DFT results

CHGNet 0.3.0 (machine-learned potential) run on ordered Ga0.5Al0.5N (space group Pmc21), -2% uniaxial strain along [010] finished: energy relative to the unstrained structure = 2.628 meV/atom, tension-positive uniaxial stress = -3.774 GPa
PET-OMAD-S (machine-learned potential) run on cubic caesium antimonide, +2.4% biaxial strain in the (110) plane finished: energy relative to the unstrained structure = 2.209 meV/atom, ⟨σ∥⟩ (tension positive) = 0.452 GPa
PET-MAD-S 1.6 (machine-learned potential) run on Ge2Si3Sn (space group P3m1), +2.25% uniaxial strain along [1-100] finished: energy relative to the unstrained structure = 3.624 meV/atom, tension-positive uniaxial stress = 2.282 GPa
DFT-r2SCAN run on ordered Hf0.25Zr0.5Ti0.25N (space group Pmm2), +2% biaxial strain in the (001) plane, other dimensions held finished: energy relative to the unstrained structure = 17.34 meV/atom, ⟨σ∥⟩ (tension positive) = 12.00 GPa
MACE-MPA-0 (machine-learned potential) run on Ga2LaNi (space group Cmmm), +0.75% biaxial strain in the (001) plane finished: energy relative to the unstrained structure = 1.151 meV/atom, ⟨σ∥⟩ (tension positive) = 1.204 GPa
DFT-PBEsol run on Ge5Si (space group P3m1), +2% biaxial strain in the (0001) plane finished: energy relative to the unstrained structure = 9.069 meV/atom, ⟨σ∥⟩ (tension positive) = 3.082 GPa
DFT-PBE run on NbSi4W (space group Amm2), +1.2% biaxial strain in the (010) plane (remark: doubtful) finished: energy relative to the unstrained structure = 3.965 meV/atom
DFT (LDA) run on ordered InP0.25As0.25Sb0.5 (space group I-4), -0.75% biaxial strain in the (001) plane finished: energy relative to the unstrained structure = 0.757 meV/atom, ⟨σ∥⟩ (tension positive) = -0.525 GPa
PET-OMat-S+D3(BJ) (machine-learned potential) run on TiSi2O6 (space group C222), +2% uniaxial strain along [100], other dimensions held finished: energy relative to the unstrained structure = 3.237 meV/atom, tension-positive uniaxial stress = 3.291 GPa
DFT-PBE run on ordered Sc0.6In0.4N (space group I4/mmm), -1% biaxial strain in the (001) plane finished: energy relative to the unstrained structure = 2.789 meV/atom, ⟨σ∥⟩ (tension positive) = -3.603 GPa
MACE-MPA-0+D3(BJ) (machine-learned potential) run on Al2As3In (space group C222), +0.8% uniaxial strain along [010] finished: energy relative to the unstrained structure = 0.204 meV/atom, tension-positive uniaxial stress = 0.337 GPa
CHGNet 0.3.0 (machine-learned potential) run on Mg2CdZnO4 (space group C2/m), -1% biaxial strain in the (100) plane finished: energy relative to the unstrained structure = 1.260 meV/atom, ⟨σ∥⟩ (tension positive) = -1.911 GPa
rigid-ion Morse (force field) run on BaSrTi2O6 (space group P4mm), +1.6% biaxial strain in the (001) plane, other dimensions held (remark: doubtful) finished: energy relative to the unstrained structure = 6.858 meV/atom, ⟨σ∥⟩ (tension positive) = 5.301 GPa
rigid-ion Morse (force field) run on Ba2O6SnTi (space group Amm2), +1.5% uniaxial strain along [010] (remark: doubtful) finished: energy relative to the unstrained structure = 2.187 meV/atom, tension-positive uniaxial stress = 3.424 GPa
DFT-PBEsol run on In3PSb2 (space group Imm2), +1.5% uniaxial strain along [100] finished: energy relative to the unstrained structure = 1.337 meV/atom, tension-positive uniaxial stress = 0.925 GPa
GFN1-xTB (tight binding) run on Co3NiSi8 (space group C2/m), -1.2% uniaxial strain along [001] finished: energy relative to the unstrained structure = 0.683 meV/atom, tension-positive uniaxial stress = -1.404 GPa
GFN1-xTB (tight binding) run on CNTi4 (space group I-4m2), -2% uniaxial strain along [100] finished: energy relative to the unstrained structure = 2.713 meV/atom, tension-positive uniaxial stress = -3.653 GPa
GFN1-xTB (tight binding) run on GeSiC (space group Imm2), +2% biaxial strain in the (001) plane finished: energy relative to the unstrained structure = 7.513 meV/atom, ⟨σ∥⟩ (tension positive) = 3.913 GPa
PBE+D3(BJ) run on Mo2NbSe8W (space group Pmm2), +1.6% biaxial strain in the (010) plane finished: energy relative to the unstrained structure = 6.554 meV/atom, ⟨σ∥⟩ (tension positive) = 3.283 GPa
DFT-PBEsol run on HfO6Pb2Sn (space group P4mm), +1% biaxial strain in the (001) plane, other dimensions held finished: energy relative to the unstrained structure = 2.568 meV/atom, ⟨σ∥⟩ (tension positive) = 3.301 GPa
PET-OMAD-S+D3(BJ) (machine-learned potential) run on ordered WS1.5Se0.5 (space group P3m1), +3% uniaxial strain along [11-20], other dimensions held finished: energy relative to the unstrained structure = 11.18 meV/atom, tension-positive uniaxial stress = 6.903 GPa
PBE+D3 run on ordered Mg0.5Zn0.5O (space group I-42d), -1% biaxial strain in the (100) plane finished: energy relative to the unstrained structure = 0.647 meV/atom, ⟨σ∥⟩ (tension positive) = -0.975 GPa
DFT-PBE run on ordered In0.75Ga0.25P (space group P-43m), +2.4% biaxial strain in the (111) plane, other dimensions held finished: energy relative to the unstrained structure = 12.94 meV/atom, ⟨σ∥⟩ (tension positive) = 3.320 GPa
PW91 run on rock-salt lead(II) selenide (space group Fm-3m), -1.6% biaxial strain in the (001) plane finished: energy relative to the unstrained structure = 6.788 meV/atom, ⟨σ∥⟩ (tension positive) = -2.349 GPa